Compound	Symmetry	Case	Functional	Result	experiment
CsYS2	P63/mmc	-	AM05	volume 28.4 Å³ per atom	-
cubic AlSb	-	-1% uniaxial strain along [110]	DFT (LDA)	calculated band gap 1.09 eV	unstrained AlSb (zincblende, F-43m): band gap = 1.58 eV (300 K)